Relaxed structures from a DFT study of interstitial H near the interface of HfSiO4 on Si(001)

They can include metastable forms and reference structures, such as a clean host or a free molecule. Learned potentials proposed many of the starting structures, and made any amorphous part.

A periodic cell (H5Hf19O88Si123, net moment 1 μB), relaxed in r2SCAN:
235
Lattice="10.8885 0 0 0 10.8885 0 -1.2979 0.0441 32.6726" pbc="T T T"
O 3.606 6.871 0.033
O 9.269 1.464 0.132
O 1.207 3.955 0.058
Si 4.835 5.824 0.405
Si 5.649 10.277 0.432
Si 0.265 5.25 0.45
Si 8.125 2.534 0.62
Si 7.455 8.68 0.61
Si 10.382 0.385 0.665
Si 2.298 2.914 0.734
Si 2.56 7.963 0.71
Si 6.504 1.27 1.746
Si 9.343 4.212 1.729
Si 6.463 6.906 1.778
Si 3.859 9.562 1.838
Si 9.239 9.592 1.84
Si 3.86 4.208 1.864
Si 1.064 1.441 2.038
Si 1.127 6.751 2.053
Si 5.217 2.755 3.096
Si 7.899 5.524 3.079
Si 2.488 0.02 3.223
Si 7.913 0.055 3.231
Si 10.58 8.199 3.214
Si 10.601 2.872 3.282
Si 5.131 8.18 3.267
Si 2.525 5.455 3.379
Si 3.818 1.48 4.498
Si 6.577 4.121 4.49
Si 9.248 1.448 4.594
Si 9.201 6.845 4.561
Si 6.571 9.548 4.551
Si 1.096 9.553 4.571
Si 1.095 4.125 4.684
Si 3.84 6.853 4.697
Si 5.362 0.254 5.722
Si 10.62 0.049 5.921
Si 7.906 2.807 5.944
Si 5.224 5.445 5.945
Si 2.457 2.727 5.982
Si 10.565 5.492 5.956
Si 2.371 8.152 5.979
Si 7.87 8.19 5.967
H 4.408 10.266 6.639
Si 1.084 1.368 7.337
Si 6.568 1.453 7.311
Si 3.825 4.109 7.304
Si 9.246 4.129 7.343
Si 1.023 6.817 7.331
Si 6.537 6.812 7.348
Si 9.254 9.566 7.286
Si 3.502 9.276 7.664
Si 7.878 0.017 8.642
Si 2.436 5.464 8.648
Si -0.288 2.741 8.689
Si 5.161 2.753 8.671
Si 7.886 5.46 8.727
Si -0.305 8.207 8.677
Si 2.363 0.034 8.799
Si 5.165 8.118 8.768
Si 3.824 1.402 10.049
Si 9.203 1.371 10.036
Si 1.101 4.108 10.033
Si 6.538 9.555 10.049
Si 6.5 4.089 10.078
Si 3.758 6.78 10.086
Si 9.241 6.855 10.059
Si 1.016 9.522 10.106
Si 5.173 0.031 11.401
Si 7.838 2.698 11.426
Si 2.483 2.773 11.401
Si 5.124 5.434 11.444
Si -0.261 5.487 11.379
Si 2.407 8.161 11.443
Si 7.872 8.188 11.439
Si -0.366 10.888 11.415
Si 1.084 1.371 12.64
Si 9.235 4.114 12.67
Si 3.815 9.55 12.733
Si 1.058 6.802 12.841
Si 6.478 6.822 12.778
Si 9.199 9.552 12.837
Si 6.477 1.351 12.862
Si 3.815 4.098 12.862
Si -0.244 2.753 13.937
Si 2.423 0.035 14.014
Si 7.842 5.396 14.053
Si 2.454 5.469 14.221
Si -0.335 8.168 14.183
Si 5.153 8.239 14.154
Si 7.825 10.86 14.238
Si 5.139 2.73 14.265
Si 9.304 1.448 15.306
Si 1.038 4.032 15.431
Si 9.074 6.816 15.448
Si 1.137 9.561 15.418
Si 3.65 1.367 15.521
Si 6.591 4.069 15.588
Si 3.843 6.866 15.564
Si 6.5 9.489 15.704
Si -0.143 0.194 16.622
Si -0.512 5.297 16.601
Si 5.611 5.869 16.728
Si 8.345 2.966 16.806
Si 2.722 8.521 16.837
Si 4.878 10.782 16.841
Si 1.999 2.441 16.898
Si 7.306 7.54 16.9
O 9.348 4.199 17.269
O 0.885 1.273 17.391
O 3.831 9.634 17.552
H 9.963 10.336 17.637
O 0.312 6.175 17.689
O 5.342 0.818 18.12
O 8.187 2.038 18.11
H 5.239 5.513 18.119
O 2.055 8.202 18.298
O 2.366 2.984 18.378
O 7.613 7.538 18.513
Hf 0.565 7.164 19.327
O 3.135 0.645 19.631
Si 4.768 1.001 19.616
O -0.327 0.454 19.846
O 9.897 8.566 19.781
Hf 3.178 9.416 19.895
Hf 8.824 1.725 19.963
Hf 1.5 2.099 19.985
O 9.793 5.887 20.019
O 4.138 7.733 20.102
O 5.076 2.449 20.237
O -0.132 3.265 20.154
O 7.498 0.387 20.309
O 4.316 5.048 20.256
O 1.927 6.251 20.342
Hf 8.227 7.294 20.375
O 1.255 9.218 20.354
O 8.305 3.639 20.458
Si -0.245 9.846 20.517
O 5.188 10.539 20.482
Si 9.696 4.389 20.731
Si 3.499 6.37 20.747
Si 4.226 3.621 21.013
O 2.686 3.17 21.099
O 7.586 8.992 21.284
Si 6.608 10.367 21.45
O 7.03 6.229 21.664
O 1.375 0.952 21.894
O 9.323 1.666 22.112
O 3.158 9.763 22.059
O -0.641 9.909 22.08
O 9.942 4.733 22.306
O 3.611 6.569 22.328
O 9.282 7.364 22.358
O 4.89 3.884 22.503
O 5.725 9.251 22.618
Si 2.657 0.298 22.719
O 6.902 0.576 22.66
O 3.827 1.354 22.924
Si 8.009 1.676 23.127
Si 9.648 6.038 23.232
Hf 7.335 8.009 23.208
Hf -0.192 0.403 23.319
Hf 6.54 5.046 23.33
Hf 4.119 8.196 23.328
O 7.326 3.118 23.372
O 5.725 6.971 23.91
O 2.066 8.003 24.02
O 8.236 5.904 24.065
O 1.844 10.908 24.109
Hf 4.569 2.684 24.198
O 0.033 6.188 24.193
O 8.895 1.004 24.357
O 7.83 9.149 24.672
Si 1.336 6.825 24.883
O 5.682 1.315 25.018
O -0.24 10.027 24.96
O 5.615 4.39 25.169
O 2.442 5.673 25.203
O 3.965 9.215 25.168
O 3.008 3.119 25.33
Hf 1.74 9.438 25.726
Hf 8.857 10.332 25.799
Si 2.53 4.401 26.202
O 0.966 7.682 26.207
Si 5.913 1.109 26.582
Si 4.53 9.277 26.69
O 7.448 0.691 26.925
O -1.05 1.195 26.943
O 1.071 4.295 26.929
O 5.663 8.18 27.062
O 5.062 10.74 27.078
Hf 5.717 4.434 27.207
O 1.211 10.642 27.218
O 5.628 2.506 27.307
O 3.592 4.625 27.439
O 8.987 9.185 27.407
O 3.165 9.108 27.529
O 7.636 4.732 27.726
Si 0.216 0.796 27.809
O 1.145 2.034 28.383
O 5.197 6.16 28.636
Si 5.81 7.667 28.619
Hf 8.416 1.117 28.677
Hf 0.608 4.112 28.776
O 9.578 3.227 28.881
Si 8.482 8.907 28.906
O 3.558 0.863 29.046
Si 8.657 4.621 28.977
O 7.393 7.694 29.001
O -0.911 5.632 29.053
O -0.579 0.324 29.175
O 5.26 3.826 29.54
O 7.853 10.285 29.47
Si 2.329 1.713 29.56
O 1.63 5.734 29.634
O 4.917 8.583 29.586
Hf 3.689 5.065 29.683
Hf 3.36 9.796 29.658
O 7.185 2.096 29.786
O -1.073 8.527 29.817
O 2.421 3.325 29.883
O 1.631 8.783 29.93
O 7.734 4.578 30.32
Si 6.56 3.425 30.423
Hf 0.193 7.037 30.393
O 1.6 0.68 30.588
Hf 0.21 10.121 30.725
O 3.995 5.427 31.568
O 3.869 10.286 31.556
O -0.934 6.123 31.719
H 6.564 8.312 31.911
O 6.128 3.226 31.959
O -1.011 10.855 32.017
O 0.394 8.461 32.06
H 1.699 2.251 32.314

A periodic cell (H5Hf19O88Si123, net moment 1 μB), relaxed in r2SCAN:
235
Lattice="10.8885 0 0 0 10.8885 0 -1.2979 0.0441 32.6726" pbc="T T T"
O 9.264 1.431 0.129
O 1.213 3.934 0.054
O 3.607 6.813 0.063
Si 0.265 5.224 0.447
Si 4.842 5.77 0.423
Si 5.65 10.245 0.433
Si 8.123 2.502 0.624
Si 7.454 8.644 0.605
Si 10.375 0.353 0.674
Si 2.285 2.869 0.721
Si 2.566 7.924 0.714
Si 9.344 4.182 1.729
Si 6.505 1.233 1.754
Si 6.471 6.869 1.778
Si 3.862 9.529 1.839
Si 9.226 9.56 1.847
Si 3.864 4.124 1.866
Si 1.053 1.416 2.044
Si 1.125 6.721 2.051
Si 5.209 2.678 3.137
Si 7.903 5.488 3.083
Si 7.902 0.02 3.243
Si 10.579 8.17 3.209
Si 2.484 10.884 3.217
Si 10.593 2.848 3.291
Si 2.525 5.394 3.347
Si 5.144 8.148 3.261
Si 6.575 4.081 4.49
Si 3.817 1.384 4.566
Si 9.237 1.423 4.597
Si 3.841 6.793 4.65
Si 9.211 6.819 4.558
Si 1.094 9.53 4.558
Si 6.551 9.527 4.574
Si 1.097 4.103 4.682
Si 5.222 0.038 5.891
Si 10.622 0.03 5.915
Si 5.231 5.424 5.933
Si 2.421 8.137 5.919
Si 2.461 2.712 5.98
Si 7.886 2.77 5.951
Si 10.59 5.494 5.958
Si 7.881 8.167 5.956
Si 4.037 9.325 7.1
Si 1.024 1.419 7.324
Si 6.524 1.4 7.306
Si 3.826 4.105 7.297
Si 9.236 4.131 7.334
Si 1.059 6.844 7.327
Si 6.566 6.776 7.336
Si 9.252 9.561 7.279
H 3.139 10.237 8.07
Si 7.887 0.028 8.643
Si 2.443 5.474 8.642
Si -0.307 2.774 8.691
Si 5.168 2.759 8.665
Si 7.903 5.457 8.721
Si 5.216 8.125 8.693
Si -0.294 8.218 8.665
Si 2.165 0.291 8.98
Si 9.206 1.39 10.034
Si 1.097 4.133 10.03
Si 3.763 6.832 10.04
Si 9.248 6.87 10.05
Si 6.536 9.567 10.031
Si 3.825 1.481 10.099
Si 6.501 4.106 10.069
Si 0.991 9.533 10.127
Si -0.363 0.03 11.424
Si 5.173 0.048 11.387
Si 7.835 2.717 11.424
Si 2.479 2.834 11.432
Si -0.261 5.511 11.375
Si 5.129 5.49 11.411
Si 2.418 8.184 11.436
Si 7.876 8.21 11.426
Si 1.088 1.403 12.647
Si 9.235 4.136 12.665
Si 3.817 9.579 12.728
Si 1.055 6.831 12.833
Si 6.482 6.852 12.767
Si 9.191 9.582 12.835
Si 6.469 1.377 12.854
Si 3.815 4.171 12.861
Si -0.245 2.78 13.942
Si 2.426 0.064 14.016
Si 7.84 5.421 14.046
Si 5.157 8.267 14.148
Si 2.45 5.517 14.23
Si -0.339 8.198 14.175
Si 7.815 10.89 14.237
Si 5.137 2.772 14.251
Si 9.298 1.474 15.305
Si 1.039 4.062 15.431
Si 9.073 6.842 15.44
Si 1.134 9.588 15.413
Si 3.653 1.403 15.515
Si 6.591 4.097 15.585
Si 3.844 6.905 15.567
Si 6.498 9.516 15.705
Si -0.146 0.22 16.616
Si -0.516 5.324 16.596
Si 5.61 5.897 16.724
Si 8.344 2.991 16.809
Si 2.72 8.554 16.836
Si 4.878 10.814 16.839
Si 1.999 2.468 16.898
Si 7.308 7.564 16.898
O 9.346 4.226 17.267
O 0.883 1.298 17.382
O 3.825 9.671 17.545
H 9.964 10.36 17.634
O 0.306 6.207 17.682
O 5.342 0.844 18.122
O 8.189 2.062 18.111
H 5.239 5.54 18.115
O 2.056 8.229 18.297
O 2.365 3.002 18.381
O 7.617 7.555 18.511
Hf 0.566 7.184 19.325
O 3.136 0.662 19.635
Si 4.769 1.018 19.619
O -0.324 0.469 19.848
O 9.898 8.582 19.782
Hf 3.179 9.433 19.899
Hf 8.826 1.739 19.965
Hf 1.503 2.116 19.99
O 9.797 5.901 20.017
O 4.139 7.749 20.096
O 5.078 2.464 20.243
O -0.131 3.278 20.154
O 7.5 0.4 20.308
O 4.321 5.062 20.256
O 1.931 6.264 20.33
Hf 8.229 7.306 20.374
O 1.256 9.231 20.358
O 8.306 3.654 20.459
Si -0.244 9.861 20.519
O 5.189 10.553 20.48
Si 9.697 4.404 20.73
Si 3.502 6.384 20.74
Si 4.228 3.637 21.017
O 2.687 3.188 21.103
O 7.588 9.003 21.282
Si 6.61 10.377 21.448
O 7.033 6.24 21.663
O 1.376 0.965 21.898
O 9.324 1.678 22.115
O 3.159 9.775 22.061
O -0.641 9.922 22.081
O 9.944 4.745 22.305
O 3.609 6.582 22.321
O 9.284 7.376 22.358
O 4.891 3.898 22.508
O 5.726 9.259 22.614
Si 2.659 0.31 22.723
O 6.905 0.584 22.66
O 3.831 1.366 22.922
Si 8.011 1.683 23.13
Si 9.649 6.05 23.232
Hf 7.335 8.019 23.206
Hf -0.189 0.412 23.324
Hf 6.541 5.056 23.333
Hf 4.12 8.205 23.327
O 7.322 3.122 23.378
O 5.725 6.978 23.907
O 2.07 8.005 24.024
O 8.238 5.915 24.065
O 1.847 10.915 24.112
Hf 4.578 2.689 24.202
O 0.034 6.194 24.192
O 8.897 1.009 24.36
O 7.83 9.155 24.672
Si 1.338 6.826 24.886
O 5.681 1.309 25.019
O -0.237 10.032 24.961
O 5.619 4.395 25.173
O 2.439 5.672 25.21
O 3.97 9.218 25.167
O 3.013 3.12 25.328
Hf 1.745 9.439 25.728
Hf 8.861 10.333 25.802
Si 2.53 4.397 26.205
O 0.965 7.685 26.209
Si 5.913 1.103 26.582
Si 4.535 9.269 26.69
O 7.451 0.694 26.926
O 1.071 4.282 26.931
O -1.048 1.184 26.951
O 5.659 8.163 27.06
O 5.074 10.728 27.081
Hf 5.716 4.428 27.212
O 1.208 10.626 27.229
O 5.62 2.5 27.304
O 3.59 4.619 27.444
O 8.985 9.182 27.408
O 3.167 9.104 27.525
O 7.636 4.716 27.732
Si 0.215 0.782 27.82
O 1.146 2.02 28.387
O 5.198 6.147 28.643
Si 5.808 7.655 28.62
Hf 8.415 1.104 28.683
Hf 0.608 4.096 28.778
O 9.578 3.21 28.889
Si 8.481 8.897 28.907
O 3.567 0.854 29.043
Si 8.656 4.604 28.983
O 7.392 7.683 28.997
O -0.913 5.615 29.052
O -0.581 0.312 29.188
O 5.26 3.812 29.544
O 7.85 10.272 29.474
Si 2.335 1.698 29.558
O 1.628 5.715 29.638
O 4.915 8.574 29.583
Hf 3.689 5.049 29.691
Hf 3.357 9.787 29.658
O 7.181 2.081 29.786
O -1.075 8.512 29.819
O 2.422 3.308 29.887
O 1.631 8.765 29.923
O 7.732 4.56 30.326
Si 6.557 3.409 30.429
Hf 0.188 7.016 30.392
O 1.611 0.649 30.576
Hf 0.213 10.097 30.728
O 3.996 5.391 31.578
O 3.87 10.266 31.556
O -0.938 6.098 31.716
H 6.573 8.284 31.907
O 6.127 3.2 31.965
O -1.003 10.817 32.035
O 0.413 8.425 32.056
H 1.657 2.193 32.293

A periodic cell (H5Hf19O88Si123, charge -1), relaxed in r2SCAN:
235
Lattice="10.8885 0 0 0 10.8885 0 -1.2979 0.0441 32.6726" pbc="T T T"
O 9.241 1.44 0.129
O 1.203 3.949 0.052
O 3.583 6.823 0.054
Si 4.819 5.783 0.434
Si 5.624 10.257 0.442
Si 0.247 5.232 0.455
Si 8.1 2.51 0.631
Si 7.428 8.661 0.616
Si 10.344 0.358 0.683
Si 2.279 2.894 0.736
Si 2.548 7.933 0.724
Si 9.323 4.192 1.73
Si 6.474 1.25 1.761
Si 6.447 6.885 1.787
Si 3.839 9.541 1.847
Si 3.841 4.157 1.896
Si 9.186 9.579 1.875
Si 1.042 1.422 2.032
Si 1.099 6.735 2.058
Si 7.883 5.502 3.087
Si 2.461 0.007 3.228
Si 5.186 2.697 3.151
Si 10.553 8.184 3.221
Si 7.849 0.034 3.274
Si 10.582 2.854 3.281
Si 5.121 8.162 3.277
Si 2.502 5.433 3.379
Si 6.562 4.097 4.497
Si 3.802 1.394 4.577
Si 9.222 1.435 4.587
Si 9.185 6.83 4.569
Si 1.078 9.531 4.569
Si 6.49 9.547 4.622
Si 1.076 4.109 4.686
Si 3.817 6.835 4.687
Si 10.6 0.04 5.909
Si 7.878 2.772 5.945
Si 5.213 5.443 5.937
Si 5.138 0.039 5.966
Si 2.437 2.718 5.99
Si 10.572 5.5 5.964
Si 2.433 8.209 5.982
Si 7.854 8.18 5.971
Si 1.041 1.372 7.336
Si 6.515 1.411 7.299
Si 3.811 4.123 7.301
Si 9.232 4.124 7.334
Si 1.053 6.851 7.318
Si 9.244 9.565 7.289
Si 6.521 6.807 7.356
Si 3.783 9.58 7.353
Si 7.872 0.032 8.641
Si 5.189 2.799 8.645
Si 2.427 5.477 8.645
Si -0.294 2.762 8.692
Si 7.891 5.467 8.723
Si -0.302 8.203 8.668
Si 5.144 8.192 8.693
Si 2.372 10.894 8.691
H 4.978 0.14 8.941
Si 4 1.216 9.865
Si 9.215 1.374 10.027
Si 1.128 4.098 10.039
Si 3.773 6.818 10.042
Si 6.518 9.578 10.025
Si 6.508 4.111 10.075
Si 9.259 6.847 10.055
Si 1.041 9.528 10.063
Si 2.583 2.719 11.284
Si -0.316 0.018 11.388
Si 7.845 2.702 11.423
Si -0.239 5.484 11.365
Si 5.135 5.476 11.419
Si 2.425 8.176 11.43
Si 7.889 8.199 11.401
Si 5.216 0.023 11.454
Si 1.143 1.404 12.591
Si 9.255 4.115 12.659
Si 3.834 9.552 12.747
Si 3.81 4.098 12.8
Si 1.076 6.808 12.825
Si 6.504 6.838 12.759
Si 9.232 9.559 12.799
Si 6.502 1.362 12.887
Si -0.208 2.748 13.908
Si 2.436 0.053 14
Si 7.86 5.405 14.037
Si 5.148 2.762 14.242
Si 2.481 5.467 14.194
Si -0.315 8.182 14.166
Si 5.174 8.235 14.153
Si 7.871 10.867 14.231
Si 9.348 1.455 15.3
Si 1.058 4.036 15.409
Si 9.093 6.827 15.431
Si 1.158 9.577 15.409
Si 3.669 1.383 15.507
Si 6.607 4.081 15.572
Si 3.863 6.86 15.558
Si 6.525 9.498 15.692
Si -0.109 0.21 16.63
Si -0.497 5.299 16.576
Si 5.634 5.875 16.725
Si 8.363 2.971 16.784
Si 2.747 8.526 16.815
Si 4.899 10.794 16.827
Si 2.024 2.457 16.888
Si 7.324 7.548 16.887
O 9.364 4.206 17.257
O 0.916 1.286 17.425
O 3.85 9.645 17.552
H 9.99 10.352 17.64
O 0.323 6.172 17.679
O 5.355 0.828 18.116
O 8.202 2.051 18.1
H 5.28 5.518 18.122
O 2.08 8.202 18.285
O 2.391 3.007 18.372
O 7.629 7.541 18.508
Hf 0.577 7.169 19.302
O 3.144 0.648 19.623
Si 4.776 1.004 19.607
O -0.327 0.458 19.841
O 9.908 8.565 19.776
Hf 8.827 1.731 19.948
Hf 1.503 2.093 19.944
Hf 3.19 9.414 19.857
O 9.802 5.889 20.011
O -0.129 3.262 20.141
O 4.144 7.734 20.111
O 5.082 2.449 20.24
O 7.504 0.39 20.302
O 4.314 5.047 20.259
O 1.927 6.256 20.335
O 1.267 9.233 20.33
Hf 8.236 7.294 20.362
O 8.31 3.643 20.455
Si -0.235 9.848 20.505
O 5.194 10.539 20.47
Si 9.704 4.391 20.719
Si 3.498 6.37 20.745
Si 4.218 3.616 21.008
O 2.681 3.159 21.084
O 7.591 8.991 21.274
Si 6.613 10.366 21.437
O 7.033 6.228 21.66
O 1.372 0.951 21.884
O 3.161 9.762 22.05
O 9.325 1.665 22.109
O -0.632 9.903 22.069
O 9.951 4.732 22.297
O 3.603 6.564 22.328
O 9.282 7.362 22.358
O 4.881 3.881 22.502
O 5.728 9.248 22.606
Si 2.654 0.296 22.705
O 6.904 0.572 22.652
O 3.822 1.354 22.921
Si 8.009 1.673 23.12
Si 9.646 6.032 23.225
Hf 7.332 8.006 23.195
Hf -0.192 0.401 23.306
Hf 6.534 5.046 23.321
Hf 4.113 8.201 23.312
O 7.32 3.112 23.367
O 5.723 6.969 23.898
O 2.063 7.997 24.018
O 8.235 5.89 24.058
O 1.842 10.901 24.098
Hf 4.564 2.681 24.197
O 0.029 6.18 24.19
O 8.892 1 24.352
O 7.831 9.14 24.665
Si 1.33 6.821 24.881
O 5.671 1.304 25.014
O -0.243 10.026 24.953
O 5.609 4.384 25.169
O 2.431 5.668 25.212
O 3.966 9.21 25.157
O 2.999 3.115 25.325
Hf 1.737 9.436 25.719
Hf 8.855 10.325 25.793
Si 2.518 4.391 26.205
O 0.953 7.683 26.2
Si 5.903 1.096 26.578
Si 4.521 9.265 26.684
O 7.44 0.684 26.919
O -1.06 1.182 26.949
O 1.06 4.279 26.932
O 5.649 8.162 27.056
O 5.056 10.726 27.078
Hf 5.702 4.421 27.211
O 1.204 10.64 27.208
O 5.61 2.492 27.302
O 3.58 4.612 27.441
O 8.979 9.176 27.402
O 3.152 9.098 27.515
O 7.622 4.712 27.73
Si 0.205 0.78 27.817
O 1.127 2.02 28.395
O 5.185 6.145 28.64
Si 5.798 7.652 28.615
Hf 8.405 1.099 28.678
Hf 0.595 4.1 28.781
O 9.565 3.207 28.886
Si 8.473 8.892 28.902
Si 8.643 4.601 28.982
O 7.383 7.679 28.989
O 3.535 0.85 29.053
O -0.927 5.612 29.052
O -0.591 0.3 29.18
O 5.247 3.811 29.539
O 7.836 10.267 29.463
Si 2.308 1.7 29.575
O 1.616 5.72 29.636
O 4.906 8.572 29.577
Hf 3.676 5.05 29.701
Hf 3.347 9.784 29.667
O 7.168 2.079 29.776
O -1.087 8.509 29.819
O 2.407 3.313 29.889
O 1.617 8.78 29.924
O 7.718 4.556 30.323
Si 6.544 3.403 30.428
Hf 0.178 7.022 30.406
O 1.575 0.673 30.604
Hf 0.193 10.105 30.745
O 3.972 5.396 31.584
O 3.849 10.267 31.556
O -0.954 6.104 31.716
H 6.551 8.303 31.917
O 6.107 3.196 31.959
O -1.055 10.803 32.032
O 0.397 8.433 32.056
H 1.684 2.242 32.312

A periodic cell (H5Hf19O88Si123, charge -1), relaxed in r2SCAN:
235
Lattice="10.8885 0 0 0 10.8885 0 -1.2979 0.0441 32.6726" pbc="T T T"
O 9.25 1.443 0.128
O 1.208 3.952 0.054
O 3.592 6.823 0.053
Si 4.828 5.783 0.436
Si 5.634 10.254 0.445
Si 0.254 5.236 0.459
Si 8.108 2.511 0.631
Si 7.441 8.66 0.621
Si 10.356 0.363 0.684
Si 2.279 2.893 0.74
Si 2.559 7.935 0.724
Si 9.33 4.194 1.732
Si 6.481 1.25 1.757
Si 6.456 6.884 1.791
Si 3.849 4.153 1.892
Si 3.851 9.539 1.853
Si 9.203 9.58 1.873
Si 1.044 1.425 2.044
Si 1.109 6.744 2.057
Si 7.894 5.503 3.093
Si 2.469 0.006 3.229
Si 5.194 2.694 3.152
Si 10.574 8.196 3.227
Si 7.863 0.038 3.261
Si 10.577 2.855 3.291
Si 5.127 8.153 3.284
Si 2.516 5.44 3.368
Si 6.568 4.097 4.501
Si 3.809 1.393 4.581
Si 9.219 1.428 4.599
Si 9.203 6.836 4.568
Si 1.093 9.543 4.588
Si 6.518 9.542 4.603
Si 1.085 4.123 4.668
Si 3.817 6.829 4.698
Si 5.179 0.034 5.947
Si 10.62 0.054 5.928
Si 5.221 5.438 5.941
Si 2.447 2.745 5.972
Si 7.882 2.78 5.953
Si 10.59 5.506 5.963
Si 2.436 8.216 6.003
Si 7.874 8.187 5.969
Si 1.04 1.438 7.313
Si 6.519 1.411 7.307
Si 3.835 4.099 7.306
Si 9.236 4.136 7.332
Si 6.545 6.801 7.346
Si 1.064 6.852 7.332
Si 3.869 9.534 7.317
Si 9.263 9.567 7.291
H 1.307 9.768 7.47
Si 2.235 10.713 8.503
Si 7.881 0.024 8.638
Si 2.446 5.468 8.638
Si 5.129 2.709 8.688
Si -0.293 2.782 8.69
Si 7.877 5.448 8.721
Si -0.299 8.202 8.683
Si 5.19 8.176 8.695
Si 3.719 1.298 9.946
Si 9.219 1.378 10.022
Si 1.113 4.122 10.034
Si 3.775 6.825 10.038
Si 9.241 6.844 10.045
Si 6.548 9.56 10.046
Si 6.486 4.072 10.051
Si 1.029 9.498 10.109
Si 2.51 2.751 11.349
Si 5.154 0.055 11.351
Si 7.84 2.699 11.412
Si -0.256 5.492 11.375
Si 5.135 5.465 11.4
Si 2.422 8.163 11.447
Si 7.886 8.191 11.426
Si -0.326 10.9 11.395
Si 1.105 1.39 12.626
Si 9.242 4.113 12.658
Si 3.838 9.563 12.714
Si 6.473 1.344 12.831
Si 3.815 4.109 12.81
Si 1.067 6.802 12.833
Si 6.488 6.83 12.76
Si 9.223 9.561 12.811
Si -0.233 2.756 13.928
Si 2.437 0.042 13.997
Si 7.851 5.402 14.038
Si 5.165 8.247 14.14
Si 5.146 2.743 14.228
Si 2.466 5.465 14.202
Si -0.321 8.18 14.172
Si 7.837 10.866 14.215
Si 9.316 1.449 15.297
Si 1.049 4.035 15.421
Si 9.084 6.823 15.433
Si 1.152 9.573 15.409
Si 3.661 1.378 15.504
Si 3.853 6.868 15.546
Si 6.596 4.072 15.568
Si 6.515 9.494 15.692
Si -0.127 0.203 16.617
Si -0.507 5.298 16.583
Si 5.621 5.873 16.712
Si 8.351 2.969 16.789
Si 2.735 8.523 16.819
Si 4.89 10.789 16.826
Si 2.012 2.448 16.887
Si 7.316 7.542 16.887
O 9.353 4.203 17.259
O 0.897 1.282 17.406
O 3.841 9.64 17.548
H 9.982 10.341 17.633
O 0.312 6.174 17.683
O 5.347 0.822 18.114
O 8.192 2.048 18.103
H 5.25 5.519 18.105
O 2.074 8.197 18.289
O 2.381 2.99 18.372
O 7.62 7.534 18.508
Hf 0.572 7.166 19.31
O 3.14 0.643 19.626
Si 4.772 1 19.608
O -0.327 0.455 19.841
O 9.903 8.563 19.776
Hf 8.826 1.727 19.95
Hf 3.185 9.411 19.864
Hf 1.502 2.092 19.957
O 9.798 5.886 20.015
O -0.13 3.261 20.144
O 4.141 7.73 20.11
O 5.079 2.445 20.238
O 7.503 0.386 20.302
O 4.315 5.044 20.259
O 1.927 6.251 20.337
O 1.263 9.226 20.334
Hf 8.231 7.29 20.363
O 8.308 3.639 20.457
Si -0.239 9.845 20.507
O 5.193 10.536 20.471
Si 9.701 4.388 20.723
Si 3.498 6.366 20.746
Si 4.221 3.614 21.01
O 2.682 3.16 21.089
O 7.59 8.988 21.275
Si 6.612 10.364 21.439
O 7.032 6.225 21.66
O 1.373 0.948 21.887
O 9.326 1.662 22.108
O 3.16 9.759 22.05
O -0.634 9.902 22.07
O 9.948 4.729 22.3
O 3.605 6.56 22.329
O 9.282 7.36 22.357
O 4.884 3.878 22.503
O 5.728 9.247 22.608
Si 2.656 0.293 22.709
O 6.905 0.571 22.652
O 3.824 1.351 22.921
Si 8.011 1.671 23.12
Si 9.647 6.032 23.227
Hf 7.334 8.005 23.198
Hf -0.191 0.396 23.311
Hf 6.535 5.042 23.326
Hf 4.115 8.197 23.314
O 7.325 3.111 23.368
O 5.724 6.967 23.9
O 2.067 7.995 24.019
O 8.236 5.892 24.06
O 1.844 10.899 24.101
Hf 4.565 2.678 24.201
O 0.031 6.181 24.189
O 8.895 0.998 24.352
O 7.833 9.141 24.666
Si 1.332 6.819 24.882
O 5.674 1.301 25.015
O -0.242 10.022 24.953
O 5.612 4.381 25.169
O 2.433 5.665 25.209
O 3.971 9.209 25.156
O 3 3.113 25.327
Hf 1.743 9.432 25.724
Hf 8.858 10.324 25.797
Si 2.522 4.391 26.206
O 0.956 7.68 26.201
Si 5.907 1.094 26.579
Si 4.526 9.262 26.684
O 7.446 0.687 26.92
O -1.054 1.181 26.948
O 1.064 4.28 26.933
O 5.651 8.156 27.053
O 5.066 10.721 27.078
Hf 5.706 4.419 27.216
O 1.208 10.639 27.207
O 5.611 2.49 27.3
O 3.585 4.614 27.44
O 8.984 9.175 27.404
O 3.155 9.098 27.51
O 7.628 4.71 27.729
Si 0.211 0.781 27.817
O 1.135 2.02 28.393
O 5.191 6.144 28.641
Si 5.803 7.651 28.614
Hf 8.412 1.1 28.68
Hf 0.602 4.1 28.783
O 9.571 3.206 28.886
Si 8.479 8.892 28.904
O 3.546 0.851 29.049
Si 8.649 4.6 28.981
O 7.388 7.68 28.988
O -0.921 5.61 29.051
O -0.584 0.301 29.179
O 5.254 3.811 29.536
O 7.843 10.268 29.463
Si 2.319 1.7 29.571
O 1.623 5.72 29.637
O 4.91 8.573 29.573
Hf 3.682 5.051 29.704
Hf 3.353 9.787 29.672
O 7.172 2.079 29.774
O -1.081 8.51 29.82
O 2.414 3.312 29.888
O 1.624 8.779 29.92
O 7.724 4.556 30.322
Si 6.549 3.404 30.427
Hf 0.186 7.023 30.409
O 1.589 0.668 30.597
Hf 0.2 10.106 30.745
O 3.982 5.397 31.584
O 3.855 10.262 31.559
O -0.946 6.106 31.717
H 6.562 8.3 31.921
O 6.114 3.197 31.957
O -1.038 10.815 32.032
O 0.408 8.435 32.054
H 1.671 2.23 32.314
